Calculated properties

Task: estimate the vdW-DF2 result for a neutral missing Ta atom (site 2 of 2) in Ta₃SnS₆ (space group P6₃/mcm) (relative to the pure elements, supercell of 40 atoms) (remark: doubtful: it includes the strain energy of another functional's geometry).
Answer: formation energy 3.47 eV

Q: What does PBE give for a neutral missing Al atom (site 2 of 2) in Al₂BAs₃ (space group P3m1) (relative to the pure elements, supercell of 24 atoms) (remark: doubtful: it includes the strain energy of another functional's geometry)?
A: The formation energy is 2.47 eV.

Task: estimate the PBE result for a neutral missing N atom (next to 1 Al) in ordered In₀.₈₇₅Al₀.₁₂₅N (space group P4̄2m) (relative to the pure elements, supercell of 32 atoms).
Answer: formation energy 1.61 eV

Task: estimate the SevenNet-0 (machine-learned potential) result for a neutral Pb-on-S antisite in galena (lead(II) sulfide) (space group Fm3̄m) (sulfur-rich, 32 atoms/cell).
Answer: formation energy 3.17 eV

Q: What does PBEsol give for a neutral missing Sr atom in Sr₂ZrTiO₆ (space group I4/m) (relative to the pure elements, supercell of 30 atoms)?
A: The formation energy is 8.91 eV.

Q: What does PBEsol give for a neutral missing Zn atom (site 1 of 5) in ordered ZnSe₀.₄Te₀.₆ (space group Cm) (relative to the pure elements, supercell of 30 atoms)?
A: The formation energy is 2.53 eV.

Task: estimate the PET-MAD-S 1.6 (machine-learned potential) result for a neutral missing N atom (next to 4 Ti and 2 Zr) in ZrTiN (space group Cmmm) (relative to the pure elements, supercell of 24 atoms).
Answer: formation energy 4.68 eV

Q: What does PBE give for a neutral H interstitial in SiC₇ (space group P4̄2m) (32-atom supercell at +0.8% equibiaxial strain parallel to (001), C-rich growth conditions)?
A: The formation energy is 2.56 eV.

Task: estimate the PW91 result for a neutral Ni vacancy (8-fold site) in Ni3Al4 (space group P-1) (35-atom cell, Al-rich) (remark: doubtful: it includes the strain energy of another functional's geometry).
Answer: formation energy 0.44 eV

Task: estimate the PET-OMat-S (machine-learned potential) result for a neutral missing Te atom (next to 4 In and 2 Li) in lithium indium telluride (space group P4/mmm) (relative to the pure elements, supercell of 32 atoms).
Answer: formation energy 0.41 eV

Task: estimate the PBEsol result for a neutral Tl interstitial in CsCl-type MgTl (thallium-rich, 32 atoms/cell).
Answer: formation energy 2.14 eV

Q: What does SevenNet-0 (machine-learned potential) give for a neutral missing O atom (next to 3 Sc and 1 Zn) in ScZnAlO₄ (space group R3m) ((0001) biaxial strain ε = -3% (indexed on the ordered crystal's axes), 28 atoms per cell, elemental reference states)?
A: The formation energy is 5.99 eV.

Q: What does SCAN give for a neutral O interstitial in ordered In₀.₂₅Al₀.₇₅N (space group P3m1) (relative to the pure elements, supercell of 32 atoms) (remark: doubtful: it includes the strain energy of another functional's geometry)?
A: The formation energy is 0.42 eV.

Q: What does SevenNet-0 (machine-learned potential) give for a neutral missing C atom (site 2 of 3) in Ti₃W₃C₅ (space group Cm) (relative to the pure elements, supercell of 33 atoms)?
A: The formation energy is 0.68 eV.

Task: estimate the r²SCAN result for a neutral missing Ge atom in GeSi₂O₆ (space group C2) (relative to the pure elements, supercell of 36 atoms).
Answer: formation energy 12.69 eV

Task: estimate the r²SCAN result for a neutral missing Ca atom in EuGe2-type calcium disilicide (calcium-rich, 27 atoms/cell) (remark: doubtful: it includes the strain energy of another functional's geometry).
Answer: formation energy 2.55 eV